Calculated properties

At the r2SCAN meta-GGA level, KBiF6 (Fm-3m, no. 225) shows a ΔHf of -2.37 eV per atom.